Simulation summary

1. InGaZnO4 (amorphous, low density, 5.24 g/cm³), H atom (neighbours Zn at 1.66 Å (which has 3 O), In at 1.97 Å (4 O); nearest O at 2.55 and 2.59 Å) at an O vacancy holding one H (charge 0; as H on metal; the missing O was bonded to 1 Ga and 2 Zn; nearest metals Ga at 1.7 Å, Zn at 1.8 Å, Zn at 1.8 Å, In at 3.1 Å and Zn at 3.5 Å): LAK on r2SCAN geometries (remark: a learned potential made the glass; it may ionize in a larger cell; this form is never the stable one in HSE06) s contribution to the local spin moment in the PAW sphere 0.024 electrons